Computed values

the reaction cyclo[CH2CH2CH2CH2CHCH]* → cyclo[CH2CH2CH2CHCHCH]* + H* on Ru(10-11) was studied in non-spin-polarized r2SCAN+rVV10//rev-vdW-DF2 in VASP (remark: the same calculation in rev-vdW-DF2 missed its lab check; these minima needn't be the lowest), where its forward barrier from the local minimum just before the transition state equals 0.041 eV and its reverse barrier from the local minimum just after the transition state equals 0.529 eV. The reaction Ru(dmbd)(CO)3 → Ru(dmbd)(CO)2* + CO (Ru(dmbd)(CO)3 = tricarbonyl(2,3-dimethylbutadiene)ruthenium) on β-Si3N4(0001) with 6.0 OH and 6.0 NH per nm² (1.50 nm² cell) was studied in HSE06-D3(BJ)//r2SCAN+rVV10 (remark: not checked against measurements; the slab has a lower form), where its reaction energy (from the separated reactants to the adsorbed products) equals 0.62 eV, its reaction energy (from the separated reactants to the separated products) equals 0.80 eV and its desorption energy of the gaseous product equals 0.17 eV.